First-principles data

TASK predicts that W on Si's site near the interface of SiO2 on Si(001) (model 3) (1.4 Å into the amorphous SiO2 from interface 2, at a site bonded to 4 O) (remark: one site in one model; one charge is only metastable; not converged with the cell's size; the same calculation in HSE06 missed its lab check) has a thermodynamic transition level ε(+2/+1) relative to the Si valence band maximum of -0.69 eV.

TASK gives an O vacancy near the interface of HfO2/SiO2 on Si(110) (0.2 Å into the amorphous SiO2 from interface 1, the upper (110) face of Si against SiO2, at a site bonded to 2 Si) (remark: one site in one model; one charge is only metastable; the same calculation in HSE06 missed its lab check) a thermodynamic transition level ε(+1/0) relative to the Si valence band maximum of -2.71 eV and a thermodynamic transition level ε(0/-1) relative to the Si valence band maximum of 3.29 eV.